Formula & System & Theory & Remark & Result \\
\hline
monolayer α-In2Se3-type In2S2Se whose planes run S, In, Se, In, S from the bottom & in a form that is polar, but stacked as AbBaC, on the polar form's lattice & DFT-r2SCAN & not checked against measurements & E − E_polar 2.68 meV per 5-atom cell \\
α-In2Se3-type monolayer of Al2SSe2 (S-Al-Se-Al-Se from the bottom) & reversed form, fourfold metal above, in the cell of the polar form with fourfold metal below & HSE06 on r2SCAN+rVV10 geometries & not checked against measurements & E − E_polar 57.80 meV per 5-atom cell; change in electrostatic potential from the vacuum below to the vacuum above 2.123 V \\
monolayer α-In2Se3-type Al2S2Se whose planes run S, Al, Se, Al, S from the bottom & in a form that is polar, but stacked as AbBaC, on its own relaxed lattice & DFT-r2SCAN & not checked against measurements & E − E_polar -9.69 meV per 5-atom cell \\
Ga2S3 monolayer in the α-In2Se3 structural family & at -4% biaxial strain, in a form with sixfold metals and the middle anion off-centre, on the polar form's lattice & DFT-r2SCAN & not checked against measurements & E − E_polar 138.89 meV per 5-atom cell \\
single-layer AlInS2Se with the α-In2Se3 structure, layer sequence S–Al–Se–In–S from the bottom & ref. polar phase with the 4-coordinated metal on the bottom, reversed-polarization state, fully relaxed lattice & DFT-PBEsol & not checked against measurements & E − E_polar -47.61 meV per 5-atom cell \\
single-layer AlInSe2Te with the α-In2Se3 structure, layer sequence Se–Al–Te–In–Se from the bottom & energy zero: polar form, fourfold metal down, structure: AbCaB, sixfold metals, middle anion centred, lattice of the polar form & DFT-r2SCAN & not checked against measurements & E − E_polar 123.67 meV per 5-atom cell \\
monolayer AlGaSe3 in the α-In2Se3 structure with atomic sequence Se–Al–Se–Ga–Se from bottom to top & reversed form, fourfold metal above, in the cell of the polar form with fourfold metal below & r2SCAN+rVV10 & not checked against measurements & E − E_polar -330.70 meV per 5-atom cell; change in electrostatic potential from the vacuum below to the vacuum above 1.749 V \\